Simulation summary

Zr₂Si₂SeS [P4mm] was studied in r²SCAN, where its mean Bader basin volume (Zr) equals 13.2 Å³, its mean Bader basin volume (Si) equals 17.8 Å³, its mean Bader basin volume (Se) equals 23.7 Å³ and its mean Bader basin volume (S) equals 21.9 Å³.

Within r²SCAN, Ti₂MnRh [Fm-3m] is found to have a mean Bader basin volume (Ti) of 9.5 Å³, a mean Bader basin volume (Mn) of 15.2 Å³ and a mean Bader basin volume (Rh) of 21.1 Å³.